Compound & Space group & System & Functional & Remark & Result \\
\hline
alpha-Ge & - & zinc interstitial defect, in its lowest form at each charge & hybrid DFT (HSE06) & a charge isn't stable at this strain & change in defect formation energy at -2% biaxial strain in the (001) plane for charge state +2, with the Fermi level at the VBM 396 meV; change in defect formation energy at +2% biaxial strain in the (001) plane for charge state +2, with the Fermi level at the VBM 157 meV; change in defect formation energy at -1% strain under uniaxial stress along [110], charge state +2, Fermi level at the VBM 183 meV \\
bare Mo(110) versus amorphous SiO2 with 4.1 OH per nm² & - & initial uptake of Mo(CO)6 after the inhibitor benzenethiol (100 Pa; a full layer wherever it stays), precursor at 10 Pa & transition-state theory on rev-vdW-DF2//r2SCAN+rVV10 (no better than guessing on published processes) & this method missed its lab check on sticking probabilities; first steps on ideal surfaces, not a film's selectivity; one patch of a glass that a learned potential made; the slab has a lower form; this approach missed its lab check on selectivity; uptake on Mo(110) may be too high & log10 of the relative uptake rate on Mo(110) versus SiO$_{2}$ at 150 °C 2.5; log10 of the relative uptake rate on Mo(110) versus SiO$_{2}$ at 250 °C 1.4; log10 of the relative uptake rate on Mo(110) versus SiO$_{2}$ at 350 °C 0.7 \\
gaseous GeMe2I2 & - & name: diiododimethylgermane & binary-encounter-Bethe (BEB) theory on Hartree-Fock orbitals with an ωB97M-V threshold & not checked against measurements & ionization rate constant K$_{iz}$ for Maxwellian electrons at T$_{e}$ = 2 eV 8.8e-16 m³/s; ionization rate constant K$_{iz}$ for Maxwellian electrons at T$_{e}$ = 3 eV 6.3e-15 m³/s; ionization rate constant K$_{iz}$ for Maxwellian electrons at T$_{e}$ = 5 eV 3.6e-14 m³/s; ionization rate constant K$_{iz}$ for Maxwellian electrons at T$_{e}$ = 10 eV 1.6e-13 m³/s \\
gaseous AlH(NEtMe)⁻ & - & anion of: (ethylmethylamido)hydridoaluminium & ωB97M-V//ωB97X-D3(BJ) & - & 2S+1 (ground state) 1 \\
Cu in place of one Rh atom 1.2 Å below the Rh(110) surface & - & - & r2SCAN+rVV10 on rescaled rev-vdW-DF2 geometries & the same calculation in rev-vdW-DF2 missed its lab check on pure metals & E$_{f}$(Cu_Rh) with respect to solid Cu and Rh 0.17 eV; energy of segregation from the corresponding site 5.2 Å deep to this site (negative if favorable) -0.09 eV \\
WO$_{3}$ & #14 & fluorine-for-oxygen substitution, on the 4e site with 2 W neighbours at a mean 1.91 Å, in the growth that favours it most, with chemical potentials relative to the elements of -3.08 eV for F and -2.3 eV for O & r2SCAN with HSE06 band edges & not checked against measurements & ΔE$_{f}$(q = +1) with the Fermi energy at the VBM -3.03 eV; midgap formation energy -1.47 eV \\
GaSb & F-43m & 30° Shockley partial, Burgers vector 1/6⟨112⟩, line along ⟨110⟩, glide plane (111), core structure: Ga core: glide set, with its core atoms paired along the line; Sb core: glide set, unreconstructed, dipole array with cores 21 Å apart & dielectric-dependent r2SCAN hybrid on r2SCAN geometries & the same calculation in HSE06 missed its lab check; the cell has little or no gap, so it may not be converged; an electronic state is unsure; bands overlap or are partly filled & highest occupied level relative to the bulk VBM, over both cores (bulk band gap 0.7 eV) 0.05 eV; lowest empty electronic level of the two cores, referenced to the bulk E$_{v}$ (E$_{g}$,bulk = 0.7 eV) 0.18 eV \\
reaction Al(CH3)2* → Al(CH3)* + CH3* on Al/Ni-terminated NiAl(110) precovered with 6.4 CH per nm² & - & 0.94 nm² cell & RPBE//rev-vdW-DF2 & the layer has a lower arrangement that the search missed & activation energy from the adsorbed reactant 0.44 eV; transition-state energy relative to that on the clean surface, both referenced to the gas phase -0.21 eV \\
gas-phase reaction BaCp2 + H2O → BaCp(OH) + CpH & - & - & ωB97M(2)//PBE0-D3(BJ) & not checked against measurements & reaction enthalpy at 298 K 69.5 kJ mol⁻¹ \\
SiH$_{3}$SiH$_{2}$ on Ru(10$\bar{1}$5) & - & - & rev-vdW-DF2 & an adsorbate has partly split; some starts fell apart, so it may be short-lived & shortest Si–Ru bond length between adsorbate and surface 2.34 Å; shortest H–Ru bond length between adsorbate and surface 1.70 Å; longest Si-H bond length in the adsorbate 1.81 Å; Si-Si bond length of the adsorbed species 2.91 Å \\
SrTiO$_{3}$ (perovskite, 4 f.u.) with 1 Mg-for-Ti and 2 Nb-for-Ti substitutions & - & lowest arrangement found, stress-free, space group P1, pseudocubic axes a ≤ b ≤ c & r2SCAN+rVV10 & not checked against measurements; functionals disagree on how polar it is; the cell is polar, so this may be a frozen ferroelectric's response; omits the quantum motion that keeps real SrTiO3 non-polar; includes local shifts around the defects & ionic polarization P$_{ion}$ (nominal charges) 10.1 μC/cm² \\
aqueous equilibrium [Ag(CN)(H2O)2] + CN⁻ ⇌ [Ag(CN)2]⁻ + 2 H2O & - & ligand, in any protonation state: cyanide & ωB97M-V/C-PCM//B3LYP-D4 with no outer waters & the same calculation in ωB97M-V/SMD missed its lab check & log stability constant (log₁₀ K) at 25 °C 15.2 \\